Computed values

CH3CHI adsorbed on I-precovered Rh(111) with 5.0 I atoms per nm², supercell area of 1.01 nm²
functional: rev-vdW-DF2
closest C(ads)–Rh(surf) contact: 2.02 Å
closest I(ads)–Rh(surf) contact: 2.63 Å
intra-adsorbate C–H bond length: 1.10 Å
C–C bond length in the adsorbate: 1.51 Å
intra-adsorbate C–I bond length: 2.31 Å

gaseous AgS, name: silver monosulfide
functional: binary-encounter-Bethe (BEB) theory on G0W0 levels//ωB97X-D3(BJ)
remark: not checked against measurements
electron-impact ionisation rate coefficient for Maxwellian electrons at kT = 2 eV: 6.6e-16 m³/s
electron-impact ionisation rate coefficient for Maxwellian electrons at kT = 3 eV: 4.1e-15 m³/s
electron-impact ionisation rate coefficient for Maxwellian electrons at kT = 5 eV: 2.1e-14 m³/s
electron-impact ionisation rate coefficient for Maxwellian electrons at kT = 10 eV: 8.8e-14 m³/s

ferroelectric o-phase (Pca21) Hf0.5Zr0.5O2 (001) layer between two grounded Mo (110) contacts, film: ordered alloy of 8 cation planes, electrodes: bcc Mo strained to the film, interfaces: abrupt, single domain, P reference: cubic fluorite, added F at top interface: 1/2 per outermost cation, P direction: toward top interface
functional: TASK on r²SCAN+rVV10 geometries
remark: not checked against measurements
out-of-plane internal field E_int in the film (positive if parallel to the polarization): 1.6 MV/cm

bilayer of GaSe-type GaInTe2 (Te-Ga-In-Te from the bottom) on GaSe-type GaInTe2 (Te-In-Ga-Te from the bottom) in AbbA CbbC stacking, anion positions in capital letters, lowest atomic plane first
functional: rev-vdW-DF2
remark: not checked against measurements
rigid-layer shear mode frequency: 15.0 cm-1
rigid-layer breathing mode frequency: 19.6 cm-1